DFT results

1. B-doped ZrSi(001)/Si(111) interface (B on Si site), 1.95×10¹⁴ per cm²: r2SCAN meta-GGA (remark: a nearly equal site gives another shift; the contact is strongly strained; the reference site may not be converged; a lone dopant may differ; an idealized interface; this method failed its lab check) dopant segregation energy (interface minus Si bulk) -0.69 eV, bulk-to-interface segregation energy ΔE_seg (ZrSi bulk reference) -0.53 eV, impurity energy in bulk ZrSi relative to bulk silicon -0.16 eV
2. Tl in place of Ge or Si at the interface of Si0.5Ge0.5 on Ge(001), 1.55×10¹⁴ per cm²: r2SCAN meta-GGA (remark: the alloy is an ordered stand-in) dopant segregation energy (interface minus Ge bulk) 0.02 eV, bulk-to-interface segregation energy ΔE_seg (Si0.5Ge0.5 bulk reference) -0.20 eV, impurity energy in bulk Si0.5Ge0.5 relative to bulk germanium 0.22 eV
3. Bi replacing Ge or Si at the interface between Si0.5Ge0.5 and the Si(110) substrate, 1.19×10¹⁴ per cm²: HSE06 hybrid DFT (remark: the alloy is an ordered stand-in) dopant segregation energy (interface minus Si bulk) 0.01 eV, bulk-to-interface segregation energy ΔE_seg (Si0.5Ge0.5 bulk reference) -0.02 eV, impurity energy in bulk Si0.5Ge0.5 relative to bulk silicon 0.03 eV
4. P-doped Er3Si5(0001)/Si(111) interface (P on Si site), 0.65×10¹⁴ per cm²: r2SCAN meta-GGA (remark: an idealized interface; this method failed its lab check) dopant segregation energy (interface minus Si bulk) -0.78 eV, bulk-to-interface segregation energy ΔE_seg (Er3Si5 bulk reference) -0.15 eV, n-type SBH modulation by the interfacial dopant, relative to the undoped contact 0.01 eV
5. Zn in place of Al or Ga at the interface of Al0.25Ga0.75As on GaAs(001), 1.56×10¹⁴ per cm²: r2SCAN meta-GGA bulk-to-interface segregation energy ΔE_seg (GaAs bulk reference) 0.02 eV, bulk-to-interface segregation energy ΔE_seg (Al0.25Ga0.75As bulk reference) -0.05 eV, E(dopant in Al0.25Ga0.75As) − E(dopant in GaAs) 0.07 eV
6. indium substituted for germanium or silicon at the interface between SiO2 and the Si0.75Ge0.25(001) substrate, 1.66×10¹⁴ per cm²: HSE06 hybrid DFT (remark: an idealized interface; this method failed its lab check) bulk-to-interface segregation energy ΔE_seg (Si0.75Ge0.25 bulk reference) -0.12 eV
7. P replacing Si at the interface between C49-TiSi2(010) and Si(001), 0.84×10¹⁴ per cm²: r2SCAN meta-GGA (remark: the contact is strongly strained; the reference site may not be converged; an idealized interface; this method failed its lab check) dopant segregation energy (interface minus Si bulk) -1.60 eV, segregation energy from bulk C49-TiSi2 -1.02 eV
8. H_i at the SiO2/Si(001) interface (rough interface model), 1.69×10¹⁴ per cm²: HSE06 hybrid DFT (remark: another sort of site lies lower; an idealized interface; this method failed its lab check) dopant segregation energy (interface minus Si bulk) -0.71 eV, dopant-induced potential step at the SiO2/Si interface (positive when SiO2 bands rise relative to Si) 0.01 eV
9. S-doped TiSi(010)/Si(110) interface (S on Si site), 0.8×10¹⁴ per cm²: r2SCAN meta-GGA (remark: the contact is strongly strained; an idealized interface; this method failed its lab check) dopant segregation energy (interface minus Si bulk) -2.50 eV, bulk-to-interface segregation energy ΔE_seg (TiSi bulk reference) -1.03 eV
10. Te-doped Ti5Si3(10-11)/Si(001) interface (Te on Si site), 0.56×10¹⁴ per cm²: r2SCAN meta-GGA (remark: the contact is strongly strained; an idealized interface; this method failed its lab check) dopant segregation energy (interface minus Si bulk) -1.42 eV, bulk-to-interface segregation energy ΔE_seg (Ti5Si3 bulk reference) -0.21 eV
11. Ga-doped WSi2(110)/Si(111) interface (Ga on Si site), 0.49×10¹⁴ per cm²: r2SCAN meta-GGA (remark: a nearly equal site gives another shift; the contact is strongly strained; an idealized interface; this method failed its lab check) dopant segregation energy (interface minus Si bulk) -0.75 eV, bulk-to-interface segregation energy ΔE_seg (WSi2 bulk reference) -0.69 eV
12. Mg in place of Ga at the interface of ErAs(001) on GaAs(001), ending in As, 0.78×10¹⁴ per cm²: r2SCAN meta-GGA (remark: an idealized interface; this method failed its lab check on Si and Ge) bulk-to-interface segregation energy ΔE_seg (GaAs bulk reference) -0.18 eV